Calculated properties

| crystal | system | functional | remark | result |
|---|---|---|---|---|
| low-density non-crystalline InGaZnO₄ (mass density 4.75 g/cm³) | Zn atom (neighbours O at 1.84, 1.86 and 1.89 Å; nearest metal Zn at 2.71 Å; 2.8 Å from the defect) at an O vacancy (charge +2; the missing O was bonded to 1 Ga and 2 Zn; nearest metals Ga at 2.5 Å, Zn at 2.8 Å, Zn at 2.9 Å, In at 3.0 Å and Ga at 3.7 Å) | r²SCAN | not checked against measurements; a learned potential made the glass; without the cell's charged background, about 0.2 eV higher per unit of positive charge; with the core hole its sign may differ | initial-state contribution to the Zn 1s binding energy shift from the average over Zn atoms in the defect-free film 0.99 eV; initial-state ΔBE(Zn 1s) vs. the same atom without the defect 1.15 eV |
| a-In–Ga–Zn–O with cation ratio In:Ga:Zn = 1:3:6 | Zn atom (bonded to 5 O; to 4 O without the defect; 2.38 Å from the defect) at interstitial H (charge -1; as a hydroxyl; nearest metals Zn at 2.4 Å, Zn at 2.4 Å, Zn at 2.6 Å, Ga at 2.7 Å and Ga at 2.8 Å) | r²SCAN | not checked against measurements; a learned potential made the glass; metals trap two of the electrons, and in HSE06 such forms are almost never as stable as charge +1; includes a lasting rearrangement of the glass; without the cell's charged background, about 0.2 eV higher per unit of positive charge; with the core hole its sign may differ | initial-state contribution to the Zn 1s binding energy shift from the average over Zn atoms in the defect-free film 0.20 eV; initial-state ΔBE(Zn 1s) vs. the same atom without the defect -0.17 eV |
| amorphous In-Zn mixed oxide with a molar In-to-Zn ratio of 5:1 | Zn atom (neighbours O at 1.97, 1.97 and 2.03 Å; H at 1.65 Å; nearest metal In at 2.93 Å; 1.65 Å from the defect) at interstitial H (charge -1; as H on metal; nearest metals Zn at 1.6 Å, In at 1.9 Å, In at 2.9 Å, Zn at 3.1 Å and In at 3.5 Å) | r²SCAN | not checked against measurements; a learned potential made the glass; usually not the lowest form at this charge; without the cell's charged background, about 0.2 eV higher per unit of positive charge; with the core hole its sign may differ | initial-state contribution to the Zn 1s binding energy shift from the average over Zn atoms in the defect-free film 0.50 eV; initial-state ΔBE(Zn 1s) vs. the same atom without the defect 0.37 eV |
| amorphous In-Zn mixed oxide with a molar In-to-Zn ratio of 2:1 | Zn atom (bonded to 4 O; 3.72 Å from the defect) at an O vacancy holding one H (charge -1; as H on metal; the missing O was bonded to 3 In and 1 Zn; nearest metals In at 1.8 Å, In at 2.0 Å, Zn at 2.1 Å, In at 3.2 Å and In at 3.4 Å) | r²SCAN | not checked against measurements; a learned potential made the glass; it may ionize in a larger cell; metals trap two of the electrons, and in HSE06 such forms are almost never as stable as charge +1; includes a lasting rearrangement of the glass; without the cell's charged background, about 0.2 eV higher per unit of positive charge; with the core hole its sign may differ | initial-state contribution to the Zn 1s binding energy shift from the average over Zn atoms in the defect-free film 0.26 eV; initial-state ΔBE(Zn 1s) vs. the same atom without the defect -0.01 eV |
| a-In–Ga–Zn–O with cation ratio In:Ga:Zn = 3:1:2 | Zn atom (bonded to 4 O; 3.20 Å from the defect) at interstitial H (charge -1; as H on metal; nearest metals Zn at 1.7 Å, In at 1.9 Å, In at 2.8 Å, Zn at 3.0 Å and Zn at 3.2 Å) | r²SCAN | not checked against measurements; a learned potential made the glass; usually not the lowest form at this charge; includes a lasting rearrangement of the glass; without the cell's charged background, about 0.2 eV higher per unit of positive charge; with the core hole its sign may differ | initial-state contribution to the Zn 1s binding energy shift from the average over Zn atoms in the defect-free film -0.10 eV; initial-state ΔBE(Zn 1s) vs. the same atom without the defect 0.02 eV |
| amorphous In-Zn mixed oxide with a molar In-to-Zn ratio of 1:3 | Zn atom (bonded to 4 O; to 5 O without the defect; 2.41 Å from the defect) at an O vacancy holding two H (charge +2; as one H on metal and a hydroxyl; the missing O was bonded to 1 In and 3 Zn; nearest metals Zn at 2.0 Å, Zn at 2.3 Å, Zn at 2.4 Å, In at 2.4 Å and Zn at 3.2 Å) | r²SCAN | not checked against measurements; a learned potential made the glass; without the cell's charged background, about 0.2 eV higher per unit of positive charge; with the core hole its sign may differ | initial-state contribution to the Zn 1s binding energy shift from the average over Zn atoms in the defect-free film 0.52 eV; initial-state ΔBE(Zn 1s) vs. the same atom without the defect 0.30 eV |
| amorphous In-Zn mixed oxide with a molar In-to-Zn ratio of 1:5 | Zn atom (bonded to 4 O; 3.13 Å from the defect) at interstitial H (charge -1; as H on metal; nearest metals Zn at 1.7 Å, Zn at 1.9 Å, Zn at 2.3 Å, Zn at 2.6 Å and Zn at 3.1 Å) | r²SCAN | not checked against measurements; a learned potential made the glass; usually not the lowest form at this charge; without the cell's charged background, about 0.2 eV higher per unit of positive charge; with the core hole its sign may differ | initial-state contribution to the Zn 1s binding energy shift from the average over Zn atoms in the defect-free film 0.23 eV; initial-state ΔBE(Zn 1s) vs. the same atom without the defect 0.08 eV |
| amorphous Ga-Zn oxide (Ga:Zn = 1:2) | Zn atom (neighbours O at 1.93, 1.96 and 2.11 Å; H at 1.71 Å; nearest metal Zn at 2.84 Å; 1.71 Å from the defect) at an O vacancy holding one H (charge +1; as H on metal; the missing O was bonded to 4 Zn; nearest metals Zn at 1.8 Å, Zn at 2.0 Å, Zn at 2.5 Å, Zn at 3.0 Å and Ga at 3.0 Å) | r²SCAN | not checked against measurements; a learned potential made the glass; without the cell's charged background, about 0.2 eV higher per unit of positive charge; with the core hole its sign may differ | initial-state contribution to the Zn 1s binding energy shift from the average over Zn atoms in the defect-free film 0.56 eV; initial-state ΔBE(Zn 1s) vs. the same atom without the defect 0.55 eV |
| a-In–Ga–Zn–O with cation ratio In:Ga:Zn = 1:3:2 | Zn atom (bonded to 5 O; 2.45 Å from the defect) at interstitial H (charge -1; as a hydroxyl; nearest metals Zn at 2.4 Å, In at 2.7 Å, In at 2.8 Å, Ga at 2.8 Å and Ga at 3.0 Å) | r²SCAN | not checked against measurements; a learned potential made the glass; it may ionize in a larger cell; metals trap two of the electrons, and in HSE06 such forms are almost never as stable as charge +1; without the cell's charged background, about 0.2 eV higher per unit of positive charge; with the core hole its sign may differ | initial-state contribution to the Zn 1s binding energy shift from the average over Zn atoms in the defect-free film -0.11 eV; initial-state ΔBE(Zn 1s) vs. the same atom without the defect 0.30 eV |
| a-In–Ga–Zn–O with cation ratio In:Ga:Zn = 3:1:1 | Zn atom (bonded to 4 O; 2.84 Å from the defect) at interstitial H (charge +1; as a hydroxyl; nearest metals In at 2.5 Å, Zn at 2.6 Å, In at 2.8 Å, In at 2.8 Å and Zn at 2.8 Å) | r²SCAN | not checked against measurements; a learned potential made the glass; includes a lasting rearrangement of the glass; without the cell's charged background, about 0.2 eV higher per unit of positive charge; with the core hole its sign may differ | initial-state contribution to the Zn 1s binding energy shift from the average over Zn atoms in the defect-free film -0.03 eV; initial-state ΔBE(Zn 1s) vs. the same atom without the defect 0.04 eV |
| amorphous In-Ga-Zn oxide (In:Ga:Zn = 2:1:1) | Zn atom (bonded to 4 O; 3.92 Å from the defect) at an O vacancy holding one H (charge -1; as H on metal; the missing O was bonded to 3 In and 1 Zn; nearest metals Zn at 1.8 Å, In at 2.2 Å, In at 2.7 Å, In at 2.8 Å and In at 3.4 Å) | r²SCAN | not checked against measurements; a learned potential made the glass; it may ionize in a larger cell; metals trap two of the electrons, and in HSE06 such forms are almost never as stable as charge +1; without the cell's charged background, about 0.2 eV higher per unit of positive charge; with the core hole its sign may differ | initial-state contribution to the Zn 1s binding energy shift from the average over Zn atoms in the defect-free film 0.21 eV; initial-state ΔBE(Zn 1s) vs. the same atom without the defect 0.59 eV |
| a-In–Ga–Zn–O with cation ratio In:Ga:Zn = 1:1:2 | Zn atom (bonded to 4 O; 3.19 Å from the defect) at an O vacancy holding two H (charge 0; as two H on metals; the missing O was bonded to 2 In and 2 Zn; nearest metals Zn at 1.8 Å, In at 2.2 Å, In at 2.4 Å, Zn at 3.0 Å and Ga at 3.4 Å) | r²SCAN | not checked against measurements; a learned potential made the glass; with the core hole its sign may differ | initial-state contribution to the Zn 1s binding energy shift from the average over Zn atoms in the defect-free film -0.39 eV; initial-state ΔBE(Zn 1s) vs. the same atom without the defect -0.05 eV |
| a-In–Ga–Zn–O with cation ratio In:Ga:Zn = 2:2:1 | Zn atom (neighbours O at 1.89, 1.93, 1.95 and 2.08 Å; nearest metal Zn at 3.10 Å; 2.47 Å from the defect) at interstitial H (charge +1; as a hydroxyl; nearest metals Zn at 2.5 Å, Zn at 2.6 Å, Ga at 2.7 Å, In at 2.7 Å and In at 2.9 Å) | r²SCAN | not checked against measurements; a learned potential made the glass; without the cell's charged background, about 0.2 eV higher per unit of positive charge; with the core hole its sign may differ | initial-state contribution to the Zn 1s binding energy shift from the average over Zn atoms in the defect-free film -0.21 eV; initial-state ΔBE(Zn 1s) vs. the same atom without the defect 0.52 eV |
| amorphous In-Zn mixed oxide with a molar In-to-Zn ratio of 1:1 | Zn atom (bonded to 4 O; 2.61 Å from the defect) at an O vacancy holding two H (charge +2; as one H on metal and a hydroxyl; the missing O was bonded to 4 In; nearest metals In at 1.9 Å, In at 2.2 Å, In at 2.3 Å, In at 2.3 Å and Zn at 3.5 Å) | r²SCAN | not checked against measurements; a learned potential made the glass; without the cell's charged background, about 0.2 eV higher per unit of positive charge; with the core hole its sign may differ | initial-state contribution to the Zn 1s binding energy shift from the average over Zn atoms in the defect-free film 0.19 eV; initial-state ΔBE(Zn 1s) vs. the same atom without the defect 0.23 eV |
| a-In–Ga–Zn–O with cation ratio In:Ga:Zn = 1:4:1 | Zn atom (neighbours O at 1.91, 1.97, 2.11, 2.31 and 2.41 Å; nearest metal Ga at 2.86 Å), defect-free, quenched sample 1 | r²SCAN | not checked against measurements; a learned potential made the glass | initial-state contribution to the Zn 1s binding energy shift from the average over Zn atoms in the defect-free film 0.63 eV |
| amorphous Ga-Zn oxide (Ga:Zn = 5:1) | Zn atom (bonded to 4 O; 3.28 Å from the defect) at interstitial H (charge -1; as H on metal; nearest metals Ga at 1.5 Å, Ga at 2.0 Å, Ga at 3.2 Å, Zn at 3.3 Å and Ga at 3.6 Å) | r²SCAN | not checked against measurements; a learned potential made the glass; usually not the lowest form at this charge; includes a lasting rearrangement of the glass; without the cell's charged background, about 0.2 eV higher per unit of positive charge; with the core hole its sign may differ | initial-state contribution to the Zn 1s binding energy shift from the average over Zn atoms in the defect-free film -0.21 eV; initial-state ΔBE(Zn 1s) vs. the same atom without the defect -0.18 eV |